DFT results

* Ca2HgN in Cmcm: r2SCAN+rVV10 volume 20.9 Å3/atom